LAK predicts that Au4In4Te3Se5 (space group P1) (remark: doubtful: it includes the strain energy of another functional's geometry) has an energy of mixing ΔE_mix (reference states: AuInTe2 and AuInSe2, both in space group I-42m) of 1.132 meV/atom.
HSE06 gives monoclinic ordered AuInTe1.75Se0.25 (space group Cm, No. 8) an energy of mixing ΔE_mix (reference states: AuInTe2 and AuInSe2, both in space group I-42m) of 2.982 meV/atom.